First-principles data

When C10H14O3Se (P-1) is calculated with r2SCAN+rVV10, the effective mass of electrons is 15.00 m_e.

We ran r2SCAN+rVV10 on AcBiAs2 (Pm) and found that its effective mass of electrons is 0.20 m_e.

We ran r2SCAN+rVV10 on PtH₂Br₄ (P1̄) and found that its effective mass of electrons is 0.78 m_e.

When RbKTiCl₆ (P312) is calculated with r2SCAN+rVV10, the effective mass of electrons is 16.00 m_e.

When Bi₅TiNbWO₁₅ (C2) is calculated with r²SCAN, the effective mass of electrons is 1.60 m_e.

We ran r²SCAN on LiGdNiGe (F4̄3m) and found that its effective mass of electrons is 0.67 m_e.

We ran r2SCAN+U on Ca₂CrTaO₆ (I4/m) and found that its effective mass of electrons is 0.69 m_e.

We ran r2SCAN+rVV10 on β-lead(II) oxide and found that its effective mass of electrons is 0.35 m_e.

We ran r2SCAN+rVV10 on Ba5InTe6 (C2/m) and found that its effective mass of electrons is 11.00 m_e.

When KSrUBr6 (P-31c) is calculated with r2SCAN+U, the effective mass of electrons is 17.00 m_e.

We ran r2SCAN+rVV10 on SiH2Cl6 (C2/c) and found that its effective mass of electrons is 0.80 m_e.

We ran r²SCAN on Cu₄PbP₁₀ (R3m) and found that its effective mass of electrons is 0.25 m_e.

When α-KHF2 (I4/mcm) is calculated with r²SCAN, the effective mass of electrons is 0.58 m_e.

We ran r2SCAN+rVV10 on cadmium indium selenide (I4̄2m) and found that its effective mass of electrons is 0.14 m_e. Experiment gives CdIn2Se4 (α, P-42m) an electron mass of 0.15 m_e (300 K, thermoelectric power).

We ran r2SCAN+U+rVV10 on Ca₃VBr₈ (R3̄m) and found that its effective mass of electrons is 2.30 m_e.

When K₂NiPd₃F₁₂ (P1) is calculated with r2SCAN+U, the effective mass of electrons is 5.00 m_e.

We ran r²SCAN on Sr₂Si₅N₈ (Pmn2₁) and found that its effective mass of electrons is 1.20 m_e.

When RbRh(SeO₄)₂ (R3̄) is calculated with r²SCAN, the effective mass of electrons is 4.60 m_e.

We ran r2SCAN+rVV10 on Mg₃HgTe₄ (P4̄3m) and found that its effective mass of electrons is 0.18 m_e.

We ran r²SCAN on K₃IrF₈ (I4/mmm) and found that its effective mass of electrons is 23.00 m_e.

We ran r²SCAN on sodium aluminum tungstate (C2/c) and found that its effective mass of electrons is 3.40 m_e.

We ran r2SCAN+rVV10 on Na3LuCl6 (R-3) and found that its effective mass of electrons is 4.10 m_e.

We ran r2SCAN+rVV10 on Ba(NH3)2(BH4)2 (Pnc2) and found that its effective mass of electrons is 0.65 m_e.

We ran r2SCAN+U on Rb3AgNi2F9 (C2/m) and found that its effective mass of electrons is 1.60 m_e.